First-principles data

When the reaction GaCl(g) + H* → GaHCl* (insertion in a surface bond) at a surface N atom on hydrogen-covered GaN(0001̄) (0.75 ML H coverage, 1.05 nm² surface cell) is calculated with r2SCAN+rVV10, the Ga-N distance at the transition state (a bond that the reaction forms) is 3.08 Å, the Ga-H distance at the transition state (a bond that the reaction forms) is 1.66 Å, the N-H distance at the transition state (a bond that the reaction breaks) is 1.77 Å and the lower bound on the transition state's imaginary frequency is 801 cm-1.